Calculated properties

Sm6TaO12 [R-3] by SevenNet-l3i5 (machine-learned potential) → elastic stiffness c44 55.19 GPa, Poisson's ratio ν_H in the Hill approximation 0.311, speed of sound (longitudinal, polycrystalline) 5.274 km s⁻¹, speed of sound (shear waves, polycrystal) 2.762 km s⁻¹, Debye temperature Θ_D from the average sound velocity 374.0 K
HfSc3Ru6Ni2 [R3m] by PET-OMat-S (machine-learned potential) → elastic stiffness c44 64.36 GPa, Poisson's ratio ν_H in the Hill approximation 0.347, speed of sound (longitudinal, polycrystalline) 5.441 km s⁻¹, speed of sound (shear waves, polycrystal) 2.637 km s⁻¹, Debye temperature Θ_D from the average sound velocity 352.4 K
Ti3Co13 [P-6m2] by EAM (force field) → elastic stiffness c44 46.71 GPa, Poisson's ratio ν_H in the Hill approximation 0.351, speed of sound (longitudinal, polycrystalline) 5.481 km s⁻¹, speed of sound (shear waves, polycrystal) 2.625 km s⁻¹, Debye temperature Θ_D from the average sound velocity 381.3 K
VPO5 [P4/nmm], started as P4/n by PET-OMAD-S (machine-learned potential) → elastic stiffness c44 13.79 GPa, relative energy E_rel (reference: P4/nmm structure) 0.00 meV atom⁻¹, Poisson's ratio ν_H in the Hill approximation 0.242, speed of sound (longitudinal, polycrystalline) 5.371 km s⁻¹, speed of sound (shear waves, polycrystal) 3.134 km s⁻¹, Debye temperature Θ_D from the average sound velocity 452.7 K
Na2BeGeAs2 [P3m1] by PET-OMAD-S (machine-learned potential) → elastic stiffness c44 1.61 GPa, Poisson's ratio ν_H in the Hill approximation 0.350
Gd2MoO6 [I-42m] by PET-OMat-S (machine-learned potential) → elastic stiffness c44 35.29 GPa, Poisson's ratio ν_H in the Hill approximation 0.342, speed of sound (longitudinal, polycrystalline) 5.185 km s⁻¹, speed of sound (shear waves, polycrystal) 2.542 km s⁻¹, Debye temperature Θ_D from the average sound velocity 344.3 K
Ti5C4 [I4/m] by GFN1-xTB (tight binding) → elastic stiffness c44 100.3 GPa, Poisson's ratio ν_H in the Hill approximation 0.308, speed of sound (longitudinal, polycrystalline) 8.827 km s⁻¹, speed of sound (shear waves, polycrystal) 4.649 km s⁻¹, Debye temperature Θ_D from the average sound velocity 699.3 K
Hg3ZnSe2Te2 [R3m] by Stillinger-Weber (force field) → elastic stiffness c44 15.51 GPa, Poisson's ratio ν_H in the Hill approximation 0.341, speed of sound (longitudinal, polycrystalline) 3.068 km s⁻¹, speed of sound (shear waves, polycrystal) 1.507 km s⁻¹, Debye temperature Θ_D from the average sound velocity 163.1 K
BaGaSiF [P4/nmm] by PET-MAD-S 1.6 (machine-learned potential) → elastic stiffness c44 28.28 GPa, Poisson's ratio ν_H in the Hill approximation 0.308, speed of sound (longitudinal, polycrystalline) 4.133 km s⁻¹, speed of sound (shear waves, polycrystal) 2.179 km s⁻¹, Debye temperature Θ_D from the average sound velocity 259.3 K
RuInF6 [R-3m] by PBEsol (remark: not the ground state) → elastic stiffness c44 6.18 GPa, largest atomic spin magnetic moment 1.670 μ_B, Poisson's ratio ν_H in the Hill approximation 0.327, speed of sound (longitudinal, polycrystalline) 2.165 km s⁻¹, speed of sound (shear waves, polycrystal) 1.098 km s⁻¹, Debye temperature Θ_D from the average sound velocity 147.4 K
Y3In3ZrTe8 [R-3m] by r2SCAN → elastic stiffness c44 22.99 GPa, Poisson's ratio ν_H in the Hill approximation 0.199, speed of sound (longitudinal, polycrystalline) 3.143 km s⁻¹, speed of sound (shear waves, polycrystal) 1.926 km s⁻¹, Debye temperature Θ_D from the average sound velocity 193.6 K
Co4NiCu [P-6] by PET-OMat-S (machine-learned potential) → elastic stiffness c44 70.82 GPa, Poisson's ratio ν_H in the Hill approximation 0.309, speed of sound (longitudinal, polycrystalline) 5.768 km s⁻¹, speed of sound (shear waves, polycrystal) 3.035 km s⁻¹, Debye temperature Θ_D from the average sound velocity 454.8 K
Na2BeGeSb2 [P3m1] by PET-OMAD-S (machine-learned potential) → elastic stiffness c44 8.76 GPa, Poisson's ratio ν_H in the Hill approximation 0.267, speed of sound (longitudinal, polycrystalline) 3.676 km s⁻¹, speed of sound (shear waves, polycrystal) 2.074 km s⁻¹, Debye temperature Θ_D from the average sound velocity 234.3 K
Ti4Ru [R-3m] by SevenNet-0 (machine-learned potential) → elastic stiffness c44 18.58 GPa, Poisson's ratio ν_H in the Hill approximation 0.429, speed of sound (longitudinal, polycrystalline) 5.377 km s⁻¹, speed of sound (shear waves, polycrystal) 1.895 km s⁻¹, Debye temperature Θ_D from the average sound velocity 253.9 K
PtPd2Cu9 [P4/mmm] by PET-OMat-S (machine-learned potential) → elastic stiffness c44 86.20 GPa, Poisson's ratio ν_H in the Hill approximation 0.340, speed of sound (longitudinal, polycrystalline) 4.729 km s⁻¹, speed of sound (shear waves, polycrystal) 2.331 km s⁻¹, Debye temperature Θ_D from the average sound velocity 333.1 K
BaLuTe2Cl [P4/mmm] by PET-MAD-S 1.6 (machine-learned potential) → elastic stiffness c44 13.39 GPa, Poisson's ratio ν_H in the Hill approximation 0.284, speed of sound (longitudinal, polycrystalline) 3.527 km s⁻¹, speed of sound (shear waves, polycrystal) 1.937 km s⁻¹, Debye temperature Θ_D from the average sound velocity 197.4 K